Formula; Space group; Case; Functional; Remark; Result
α-quartz germanium dioxide; P3121; defect pair of a Hf-on-Ge substitution and a F-on-O substitution (HfGe–FO), charge 0, spin 1/2, about C1 symmetry, nucleus: O with 2 Ge at 1.74 to 1.75 Å, 3.37 Å from the atom with the most spin; HSE06 hybrid DFT; this charge is never the stable one; "¹⁷O A_iso -11.5 MHz; electron–nuclear dipolar coupling constant T for ¹⁷O (A∥ = A_iso + 2T) -1.06 MHz; oxygen-17 quadrupole coupling constant (QCC) -7.21 MHz; nuclear quadrupole coupling asymmetry η 0.69; site spin magnetisation (Voronoi-cell integration) 0.017 electrons; local s-channel spin population (PAW-sphere projection) 0.001 electrons"
C-type yttrium oxide; -; Ca-on-Y substitution (CaY), charge 0, spin 1/2, on the Y site with 6 O at a mean 2.28 Å, about C1 symmetry, nucleus: O with 3 Y at 2.24 to 2.28 Å and 1 Ca at 2.37 Å, 2.96 Å from the atom with the most spin; PBEsol on HSE06 geometries; a lower, rearranged state exists; "¹⁷O A_iso -1.91 MHz; electron–nuclear dipolar coupling constant T for ¹⁷O (A∥ = A_iso + 2T) -7.60 MHz; oxygen-17 quadrupole coupling constant (QCC) 1.03 MHz; site spin magnetisation (Voronoi-cell integration) 0.051 electrons"
alpha-quartz silica; P3221; defect pair of interstitial K and a Ge-on-Si substitution (K(i)–Ge(Si)), charge 0, spin 1/2, about C1 symmetry, nucleus: O with 1 Si at 1.60 Å, 1 Ge at 1.83 Å and 1 K at 2.88 Å, 1.83 Å from the atom with the most spin; DD-PBE0 on HSE06 geometries; this charge is never the stable one; "¹⁷O A_iso -17.4 MHz; electron–nuclear dipolar coupling constant T for ¹⁷O (A∥ = A_iso + 2T) -3.74 MHz; oxygen-17 quadrupole coupling constant (QCC) -5.81 MHz; site spin magnetisation (Voronoi-cell integration) 0.020 electrons"
HfO2; Pca21; Zr on Hf's site next to Zr on Hf's site, charge -1, spin 1/2, about C1 symmetry, nucleus: O with 2 Hf at 2.01 to 2.08 Å and 1 Zr at 2.19 Å, 3.58 Å from the atom with the most spin; PBEsol on HSE06 geometries; the electron may be partly the host's own; "¹⁷O A_iso -13.5 MHz; electron–nuclear dipolar coupling constant T for ¹⁷O (A∥ = A_iso + 2T) -3.90 MHz; oxygen-17 quadrupole coupling constant (QCC) 1.51 MHz; site spin magnetisation (Voronoi-cell integration) 0.057 electrons"